First-principles data

Calculations on a Si dangling bond (backed by three C) with N in place of the Si near the interface of SiO2 on 4H-SiC(11-20) (0.8 Å into the 4H-SiC from interface 2) with HSE06 (remark: one site in one model; one charge is only metastable; this method missed its lab check) yield an E(+2/+1) − EV in terms of the 4H-SiC valence band edge of -0.11 eV, an E(0/-1) − EV in terms of the 4H-SiC valence band edge of 3.38 eV, an E(0/-2) − EV in terms of the 4H-SiC valence band edge of 3.31 eV and an E(-1/-2) − EV in terms of the 4H-SiC valence band edge of 3.25 eV.